Computed values

At the r2SCAN meta-GGA level, tetragonal Sn3Ca6S10 [I-4m2, #119] shows a volume of 24.4 Å³ per atom.